orthorhombic Rh$_{3}$CoMg$_{4}$Si$_{2}$ (space group Amm2)
functional: LDA
remark: doubtful: it includes the strain energy of another functional's geometry
energy of mixing from Mg2Co2Si and Mg2Rh2Si in the P4/mbm structure: 7.797 meV/atom